Calculated properties

compound & system & theory & remark & Franck–Condon relaxation energy in charge state +4 after a vertical transition from charge state +3 [eV] & Huang-Rhys parameter for charge state +4, from the relaxed geometry of charge state +3 & effective vibrational energy ħΩ of the charge +4 state along the +4/+3 configuration coordinate [meV] & Franck–Condon relaxation energy in charge state +3 after a vertical transition from charge state +4 [eV] & Huang-Rhys parameter for charge state +3, from the relaxed geometry of charge state +4 & effective vibrational energy ħΩ of the charge +3 state along the +4/+3 configuration coordinate [meV] \\
\hline
β-silicon nitride & C interstitial defect (C$_{i}$), spin magnetic moments of 0 and 1 μB in charge states +4 and +3, respectively & HISS & an unsure charge correction; such values missed their lab check & 1.56 & 19 & 79 & 1.29 & 16 & 75 \\